DFT results

formula; space group; system; method; remark; result; expt.
Mn₂SbPSe₆; R3; +1.2% biaxial strain in the (0001) plane; rVV10; -; computed electronic band gap 0.00 eV; -
MoSeTe; P3m1; P3m1 order with 7% unlike pairs; PBE+D2; doubtful: it includes the strain energy of another functional's geometry; energy relative to the ordered P6̄m2 structure -2.280 meV/atom; -
Al₄PAs₃; Cm; -2.25% biaxial strain in the (001) plane; GGA-PBEsol; -; static k value 11.2; -
BaCaTi₂O₆; I4mm; -; rigid-ion Morse (force field); doubtful: it relaxed to a cell whose proportions differ from the given one's by over 8%; wavenumber of the lowest-lying optical phonon at the Brillouin zone centre (negative if imaginary) 45.27 cm^-1; -
InGaSe₂; -; atomically thin sheet, on the lattice of InGaS2; r²SCAN; -; "average nearest-neighbor distance ⟨dNN⟩ 2.519 Å; z_max − z_min of the atomic positions 5.227 Å; ⟨dNN⟩ (Se site, 3-fold coordination) 2.519 Å"; -
RbInH2O2; Amm2; -; rev-vdW-DF2; -; volume per atom 16.5 A^3/atom; -
γ′-Fe₃NiN; -; -; RPBE; -; "DOS within ~0.2 eV of EF 0.935 states/eV per atom; DOS spin polarization near EF -69.22 %; max. atomic spin moment ms 2.500 μB"; -
Nb₂TiRe; P2/m; -; r²SCAN+D3(BJ); -; volume per atom 16.3 A^3/atom; -
Mg₂Cd₃Zn₃O₈; P3m1; +1.2% biaxial strain in the (11-20) plane; GGA-PBEsol; -; out-of-plane strain ε⊥ for the (112̄0) orientation -1.423 %; -
SeS; P2; -; PBE+D3(BJ); -; "cell length a 4.782 Å; density 3.891 g/cm^3; average nearest-neighbor distance ⟨dNN⟩ 2.203 Å; conventional-cell β 90.16 deg; longest S–X distance (X = first-shell neighbor) 2.294 Å"; SeS (phase not stated): density 3.2 g/cm³
LiPSe2; Cc; -; r²SCAN; doubtful: it includes the strain energy of another functional's geometry; E_f -0.60 eV/atom; -
Sc₃InAlN₅; R3m; -; GGA-PBE; -; "wavenumber of the lowest-lying optical phonon at the Brillouin zone centre (negative if imaginary) 96.66 cm^-1; ⟨ε∞⟩ 8.967; zero-frequency electronic refractive index (directional average) 2.995"; -
NaLaTi₂O₆; P4/mmm; -; GGA-PBE; -; E_f -3.02 eV/atom; -
TiMoN₂; Pmm2; on the lattice of CrMoN2; GGA-PBEsol; -; DOS within ~0.2 eV of EF 0.071 states/eV per atom; -
SiP; -; atomically thin sheet, +1% biaxial strain in its plane; r²SCAN; -; "average nearest-neighbor distance ⟨dNN⟩ 2.269 Å; z_max − z_min of the atomic positions 4.625 Å; shortest bond length from Si to its first coordination sphere 2.264 Å; longest Si–X distance (X = first-shell neighbor) 2.364 Å"; -
MnTe; R-3m; -; GGA-PBE; -; "density 6.281 g/cm^3; average nearest-neighbor distance ⟨dNN⟩ 2.890 Å; cell length a 4.080 Å; c-axis lattice parameter 10.04 Å; ⟨dNN⟩ (Te site, 6-fold coordination) 2.890 Å"; MnTe (α, NiAs type, P63/mmc): density 6.14 g/cm³ (from older lattice constants, X-ray lattice constants)
SnWO₅; Cc; at 2 GPa; r²SCAN; doubtful; electron band mass 1.39 m0; -
Pt₃IrGe₂Si₂; Pm; -; GGA-PBE; -; volume per atom 16.0 A^3/atom; -
CeLi2P2; P4/nmm; -; GGA-PBEsol; -; "density 4.348 g/cm^3; average nearest-neighbor distance ⟨dNN⟩ 2.496 Å; cell length a 4.111 Å; c-axis lattice parameter 9.757 Å; first-shell ⟨d⟩ at the Li site 2.418 Å"; CeLi2P2 (anti-Ce2O2S (La2O3) type, P-3m1): density 3.41 g/cm³
In₃GaTe₄; P3m1; +1% biaxial strain in the (0001) plane; PBE+D3(BJ); -; "cell length a 4.293 Å; c-axis lattice parameter 17.26 Å; density 5.575 g/cm^3; average nearest-neighbor distance ⟨dNN⟩ 2.767 Å; shortest bond length from Ga to its first coordination sphere 2.626 Å; longest Ga–X distance (X = first-shell neighbor) 2.749 Å"; -
Ta₂NiP₂; P6₃/mmc; -; GGA-PBE; -; E_f -0.57 eV/atom; -
WP₂; C2/m; -; SCAN; -; DOS within ~0.2 eV of EF 0.232 states/eV per atom; -
chalcopyrite ZnSnP₂; -; -; GGA-PBE; -; electron band mass 0.06 m0; -
Mg₃ZnO₄; P3m1; +1.5% biaxial strain in the (11-20) plane; GGA-PBEsol; -; volume per atom 12.1 A^3/atom; -